{"formula": "H-terminated Si(111) (one H per surface Si atom)", "case": "etch step (*Si)GeH2F + HF(g) + H2O(g) → *SiH + GeH2F2(g) + H2O(g) (HF breaking the last Ge-Si back bond, with H2O as the proton's relay), in-plane cell area of 1.15 nm²", "xc": "r²SCAN+rVV10", "remark": "this method missed its lab check on barriers", "intrinsic activation barrier (referenced to the adsorbed reactants) [eV]": 1.90, "saddle-point energy relative to the separated-reactant asymptote [eV]": 0.90, "reverse activation energy relative to the adsorbed products [eV]": 1.56}
{"formula": "α-cristobalite SiO₂(101) with single silanols (one OH per surface Si) at 4.9 per nm²", "case": "reaction O-Zr(C5H5)(NMe2)2* → O-ZrH(C5H5)(NMe2)* + MeN=CH2 (β-hydride elimination; following O-H* + ZrCp(NMe2)3 → O-Zr(C5H5)(NMe2)2* + HNMe2; the grafted Zr is bonded to one O of the surface), surface supercell of 1.63 nm²", "xc": "r²SCAN+rVV10", "remark": "not checked against measurements", "energy barrier [eV]": 2.01, "reverse activation energy from the adsorbed products [eV]": 0.26, "energetic span of the reaction path, desorption included (largest rise from any state to a later one) [eV]": 2.45}